Simulation summary

Sr3MgO (Pm-3m), neutral Sr vacancy, 40-atom cell, from the pure elements by DFT (r2SCAN) (remark: doubtful) => ΔEf 1.3 eV
CsPdO6I (#149) by mTASK (remark: doubtful) => electron effective mass 2.10 m0
SrZn2, (10-11) film, about 14 Å thick, with Eu for the outermost Sr by HISS => calculated bandgap energy 0.0 eV
HfZr2NbN4(11-20) slab (#166), d_slab = 4.8 Å by DFT (r2SCAN) => surface energy σ 2.8 J m⁻²
Hf2VS6 (R-3) by r2SCAN+D3(BJ) => a-axis length 6.109 Å, c-axis lattice parameter 17.33 Å, ρ 5.339 g/cm³, average nearest-neighbor distance ⟨dNN⟩ 2.438 Å, mean interlayer distance 5.777 Å
Ta2Ti6Si5Ge3 (#6) by hybrid DFT (HSE06) => density of states N(E) averaged over approximately EF ± 0.4 eV 0.405 states/eV per atom
ordered Mg0.5Hg0.5S(11-20) slab (#166), d_slab = 7.9 Å by DFT (r2SCAN) => surface energy σ 0.3 J m⁻²
MgHf2O5 (Cmcm), (001) surface, 15.5 Å film by DFT (PBEsol) => surface energy σ 1.8 J m⁻²
BaMg2Sb2 (#15), neutral O at an interstitial site (O_i), 40 atoms per supercell by DFT (LDA) => calculated width of the largest electronic gap close to EF 0.848 eV, calculated gap between the highest occupied and lowest unoccupied levels 0.848 eV
Sc4PdGa3 (#25), Ta incorporated on the Sc sublattice (Ta_Sc) (next to 7 Ga), 1 of 16 replaced by DFT (r2SCAN) => density of states N(E) averaged over approximately EF ± 0.4 eV 0.700 states/eV per atom
Zr3SSe5 (P3m1) by HSE06+D3(BJ) => calculated width of the largest electronic gap close to EF 0.992 eV, calculated gap between the highest occupied and lowest unoccupied levels 0.992 eV
La2Fe2P2N (C2/m) by DFT (PBEsol) => enthalpy of formation -1.2 eV per atom